Compound & Space group & Case & Method & Remark & Result & measured \\
\hline
Al4P3As & P-4m2 & - & GFN1-xTB (tight binding) & - & elastic constant C$_{44}$ 46.31 GPa; ν$_H$ 0.282; theoretical Vickers hardness (H$_v$, empirical model) 5.355 GPa; aggregate compressional wave velocity V$_P$ 6.617 km s⁻¹; polycrystalline shear wave velocity 3.647 km s⁻¹; Debye temperature from elastic constants 435.4 K & - \\
Sn3PtS6Se2 & P3m1 & -1.2% uniaxial strain along [11-20] & r²SCAN+D3(BJ) & without LO-TO splitting & top zone-centre optical mode 363 cm-1 & - \\
A15 AuTa$_3$ & - & +1% equibiaxial strain in (001), other strain components zero & HSE06 & - & calculated E$_{gap}$ 0.00 eV & unstrained AuTa3 (A15, Pm-3n): band gap 0 eV (a metal, no gap) \\
trigonal ordered Hf$_{0.25}$Ti$_{0.5}$Zr$_{0.25}$N & P3m1, No. 156 & - & HISS & - & DOS within ~0.2 eV of E$_F$ 0.257 states/eV per atom & - \\
trigonal Zn$_4$Mg$_2$SeS$_4$Te & P3, No. 143 & - & r2SCAN & - & mean electronic dielectric constant ε$_∞$ 5.306; zero-frequency electronic refractive index (directional average) 2.303; double refraction (n$_e$ − n$_o$) -0.021 & - \\
trigonal Nb$_4$CSb$_2$P & P$\bar{3}$m1, No. 164 & - & HSE06 & without LO-TO splitting & top zone-centre optical mode 569 cm-1 & - \\
hexagonal KGaGe (potassium gallium germanide) & P6$_3$/mmc, No. 194 & - & HSE06 & - & calculated E$_{gap}$ 0.74 eV & - \\
trigonal MgZn$_2$Se$_3$ (magnesium zinc selenide) & P$\bar{3}$m1, No. 164 & - & LDA & - & calculated E$_{gap}$ 0.00 eV & - \\
rhombohedral ordered Cd$_{0.75}$Hg$_{0.25}$SbAs & R3m, No. 160 & +4.5% biaxial strain parallel to (0001) & r²SCAN+D3(BJ)+SOC & - & cell volume per atom 26.2 Å^3/atom & - \\
tetragonal KLiO (potassium lithium oxide) & P4/nmm, No. 129 & - & TASK & - & calculated direct band gap 6.233 eV & - \\
triclinic NiK$_4$P$_2$S$_8$ & P$\bar{1}$, No. 2 & - & MACE-MPA-0+D3(BJ) (machine-learned potential) & without LO-TO splitting & top zone-centre optical mode 569 cm-1 & - \\
monoclinic Th$_3$Te$_3$H$_3$IBr$_2$ & Cm, No. 8 & - & HSE06+D3(BJ) & - & bulk elastic modulus 38 GPa & - \\
orthorhombic Ta$_2$Al$_3$Co$_3$ intermetallic & C222, No. 21 & - & LAK & doubtful: it includes the strain energy of another functional's geometry & TaAl$_3$–TaCo$_3$ mixing energy (I4/mmm endmembers as reference) 62.30 meV per atom & - \\
SnZn4Se5 & I-4 & - & r2SCAN & - & harmonic mean of the directional hole effective masses 0.967 m0 & - \\
tetragonal Be$_4$ZnSe$_5$ (beryllium zinc selenide) & I$\bar{4}$m2, No. 119 & - & PBEsol & without LO-TO splitting & top zone-centre optical mode 587 cm-1 & - \\
tetragonal HfCo$_2$B$_2$ (hafnium cobalt boride) & I4/mmm, No. 139 & - & r2SCAN & - & cell volume per atom 10.0 Å^3/atom & - \\